Simulation summary

Within r2SCAN+rVV10, GePN3 [Cc, #9] is found to have a volume of 11.9 Å³/atom.
Within PBEsol, harmonic, KPd2O3 [R-3m, #166] (element: K) is found to have a lowest optical phonon at Γ (negative if imaginary) by PBEsol of 96 cm⁻¹, a highest phonon at Γ without the LO shift by PBEsol of 549 cm⁻¹, a lowest phonon among the waves that double the cell (negative if imaginary) by PBEsol of 33 cm⁻¹, a most imaginary phonon (negative, or 0 if there is none) by PBEsol of 0 cm⁻¹, a top of the phonon spectrum by PBEsol of 590 cm⁻¹ and a mean phonon frequency by PBEsol of 321 cm⁻¹.
Within r2SCAN, NaFeS2 [P21/c, #14] is found to have a net magnetic moment of 0.00 μB/atom.
Ca2Pt2Ge [Immm, #71] was studied in PBE, where its formation energy equals -0.92 eV/atom.
Within r2SCAN, Hf6Co8Be15 [Fm-3m, #225] is found to have a volume of 11.2 Å³/atom.
SrTiF6 [R-3, #148] was studied in r2SCAN, where its density equals 2.82 g/cm³ and its cohesive energy equals 5.38 eV/atom.
LiCuGe [P4/nmm, #129] was studied in r2SCAN, where its computed band gap equals 0.00 eV.
Mn2GeO6 [P-31m] was studied in r2SCAN, where its density equals 5.71 g/cm³, its energy above competing phases equals 74 meV/atom and its cohesive energy equals 4.91 eV/atom.
ordered Na0.25Li0.75NH2 [I-4, #82] was studied in HSE06, where its formation energy equals -0.50 eV/atom.
Within PBE, Gd3Mg [I4/mmm, #139] is found to have a largest atomic moment of 7.38 μB, a magnetisation of 0.00 T, a size of the spin polarisation at Fermi level of 0.0 % and a lead of parallel spins over the best other order of -6 meV per magnetic atom.
Ag2PdF6 [P-31m, #162] was studied in HSE06, where its computed band gap equals 2.22 eV.
Within r2SCAN, UAlSi [P-6m2, #187] is found to have a volume of 20.4 Å³/atom.
Ti8N [P-3m1] was studied in PBE, where its volume equals 15.8 Å³/atom.
Within PBE, CsBaI3 [Pnma, #62] is found to have a formation energy of -1.73 eV/atom.
Within r2SCAN+rVV10, ordered Cs0.5Li0.5MnAs [P4/nmm, #129] is found to have a density of 4.81 g/cm³, an energy above competing phases of 6 meV/atom and a cohesive energy of 3.26 eV/atom.
Within PBEsol against the same mixture, CsLa2CuSe6 [C2/c, #15] (compare: mixture) is found to have an energy in PBEsol above the mixture of its competing phases of 19 meV per atom.